A substitutional Al impurity at the La site in cubic La2O3 (substitutional on Wyckoff letter d (multiplicity 24), surrounded by 6 oxygen atoms averaging 2.45 Å away) was studied in HSE, where its distance from the Al atom to its nearest neighbour, O (charge -2) equals 1.84 Å and its displacement of the Al atom from the lattice site (charge -2) equals 1.36 Å.

Within HSE, a pair made of a substitutional Sc impurity at the Hf site and a substitutional C impurity at the O site in polar orthorhombic HfO2 in Pca21, No. 29 (minimum-energy configuration at every charge state) (remark: not checked against measurements) is found to have a lowest principal value of the elastic dipole (positive if it expands the crystal) (charge -1, Fermi level at the valence band top) of -1.1 eV, a middle principal value of the elastic dipole (positive if it expands the crystal) (charge -1, Fermi level at the valence band top) of 14.4 eV and a highest principal value of the elastic dipole (positive if it expands the crystal) (charge -1, Fermi level at the valence band top) of 17.2 eV.

Within r2SCAN+rVV10, a free-standing (101) film of 8 cation layers cut from polar orthorhombic (Pca21) Hf0.5Zr0.5O2 (polar axis c, Hf and Zr in alternate planes, with 3 × (O replaced by 2 F) on each face per 37 Å² cell) (remark: not checked against measurements; it may have no barrier to the lower form; only metastable) is found to have a mean bond length of F bound to 4 cations (inside the film) of 2.38 Å and a mean Bader charge of F bound to 4 cations (inside the film) of -0.80 e.

gaseous RhCp(CNMe) (name: (cyclopentadienyl)(methyl isocyanide)rhodium) was studied in binary-encounter-Bethe (BEB) theory on G0W0 levels//ωB97X-D3(BJ) (remark: not checked against measurements; a ground state's spin is unsure), where its total electron-impact ionization cross section at 50 eV equals 27.0 Å², its total electron-impact ionization cross section at 70 eV equals 28.1 Å², its total electron-impact ionization cross section at 100 eV equals 27.2 Å², its total electron-impact ionization cross section at 200 eV equals 21.5 Å², its total electron-impact ionization cross section at 500 eV equals 12.6 Å² and its total electron-impact ionization cross section at 1000 eV equals 7.67 Å².

Within PBEsol ΔSCF on r2SCAN+rVV10 geometries, an S atom (in CH3O3S; bonded to 3 O and C; accepting an H bond from O) of the adsorbed product of the step OH* + MeSO3H → O3SMe* + H2O on hydroxylated (010) surface of β-Ga2O3 with OH densities of 5.8 nm⁻² (terminal) and 5.8 nm⁻² (bridging) (θ = 0.73 nm⁻²) (remark: not checked against measurements; the product may have lower forms) is found to have a core-level S 2p3/2 binding-energy shift (relative to S bonded to 3 O and C in gaseous MeSO3H) of -1.51 eV.

Within r2SCAN+rVV10, α-quartz SiO2(10-10) with 7.6 vicinal silanols per nm², after adsorbing 1.5 HF per nm² (periodic surface cell, 1.31 nm² in area) is found to have a mean Bader charge (added F bonded to 1 Si) of -0.87 e and a mean F-Si bond length (added F bonded to 1 Si) of 1.591 Å.

the reaction HCOOH* → HCOO* + H* on Ir(111) precovered with 1.9 acac per nm² (1.61 nm² cell, acac: acetylacetonate) was studied in RPBE//rev-vdW-DF2 (remark: any barrier to entering the layer is left out), where its energy of the transition state relative to the gas-phase reactant equals 0.27 eV.

Ca on Ga's site next to a vacancy of N in wurtzite GaN in P63mc (in its lowest form at each charge) was studied in r²SCAN (remark: not checked against measurements), where its relaxation volume (charge +1, Fermi level at the valence band top) equals 11.0 Å³, its relaxation volume (charge +1, Fermi level at the conduction band bottom) equals 16.7 Å³, its slope of the formation energy with tensile biaxial strain in the (001) plane (charge +1, Fermi level at the valence band top) equals -263 meV/%, its slope of the formation energy with tensile strain under uniaxial stress along [100] (charge +1, Fermi level at the valence band top, minimum over orientations) equals -95 meV/% and its slope of the formation energy with tensile strain under uniaxial stress along [100] (charge +1, Fermi level at the valence band top, maximum over orientations) equals -76 meV/%.

gaseous Co(MeCp)(CO) (name: carbonyl(methylcyclopentadienyl)cobalt) was studied in binary-encounter-Bethe (BEB) theory on G0W0 levels//ωB97X-D3(BJ) (remark: not checked against measurements), where its total electron-impact ionization cross section at 50 eV equals 20.0 Å², its total electron-impact ionization cross section at 70 eV equals 21.6 Å², its total electron-impact ionization cross section at 100 eV equals 21.6 Å², its total electron-impact ionization cross section at 200 eV equals 18.1 Å², its total electron-impact ionization cross section at 500 eV equals 11.2 Å² and its total electron-impact ionization cross section at 1000 eV equals 6.97 Å².

Within r2SCAN+rVV10//rev-vdW-DF2, an adlayer of cod on Al/Cu-terminated θ-CuAl2(101) (1.41 nm² cell, cod: 1,5-cyclooctadiene) (remark: not checked against measurements; at best metastable in rev-vdW-DF2; a forced packing, past saturation) is found to have a mean adsorption energy per adsorbate (negative if bound) (4.3 per nm²) of -0.10 eV.

SiMe3Cl adsorbed on fluorinated α-Al2O3(0001), with 5.1 terminal F and 5.1 bridging F per nm² (coverage 0.73 per nm², intact) was studied in r2SCAN+rVV10, where its net Bader charge on the adsorbate equals 0.07 e and its vacuum level shift on adsorption equals -1.60 eV.

The etch reaction CaF2(s) + PMe3(g) → CaF2(PMe3)(g) of bulk CaF2 in Fm-3m was studied in HSE06-D3(BJ)//r2SCAN+rVV10 (remark: only r2SCAN+rVV10 has a lab check's verdict), where its overall reaction energy per atom removed equals 3.67 eV.

Within PW6B95-D3(BJ)//ωB97X-D3(BJ), a reaction intermediate of Ga(C2H5)3 + In(CH3)3 → Ga(C2H5)2(CH3) + In(C2H5)(CH3)2 (ligand exchange, gas phase) (on the singlet surface but off the reaction path, with the old bonds as well as the new) (remark: not checked against measurements) is found to have an enthalpy at 298 K relative to the separated reactants of -31.1 kJ/mol.

Within HSE06 ΔSCF, an O atom (bonded to 1 H at 0.98 Å and 2 Al at 1.84 to 1.90 Å; bonded to the added H; 1.7 Å into the amorphous Al2O3 from the interface) at W on In's site with added H (charge +3; spin moment 1 μB; at the interface) in a stack of a-Al2O3 on bixbyite-type In2O3(001) (remark: atoms' shifts narrowly missed their lab check; one small model of the interface; the mean of any spin-split line; includes a wider rearrangement of the stack; includes this model's interface dipole) is found to have a core-level O 1s binding-energy shift (relative to the mean line inside the bixbyite In2O3 without the defect) of 3.54 eV.

Within CCSD(T) with measured sublimation enthalpies and rev-vdW-DF2's formation energy of the solid, the reaction Ni(CH2CHCH2)Cp(g) + 3 Al(CH3)3(g) → NiAl(s) + Al(CH3)2Cp(g) + Al(CH2CHCH2)(CH3)2(g) + 5 CH3(g) is found to have a reaction enthalpy at 298 K of 6.87 eV.

an isolated Al adatom at a close-packed step edge of V(110) was studied in transition-state theory on PBEsol (remark: the same calculation in r2SCAN+rVV10 missed its lab check on barriers), where its rate per path of descending the step by a hop (25 °C) equals 3.6e-05 s⁻¹, its rate per path of descending the step by a hop (100 °C) equals 0.11 s⁻¹, its rate per path of descending the step by a hop (250 °C) equals 950 s⁻¹ and its rate per path of descending the step by a hop (400 °C) equals 150000 s⁻¹.